First-principles data

Q: What does MACE-MPA-0 (machine-learned potential) give for tetragonal CdInIr₂ (P4/mmm)?
A: The Hill shear modulus is 53.34 GPa, the aggregate Young's modulus Y (VRH) is 144.7 GPa, the elastic stiffness c11 is 201.3 GPa, the elastic stiffness c12 is 151.4 GPa, the elastic stiffness c13 is 155.6 GPa and the elastic stiffness c33 is 182.4 GPa.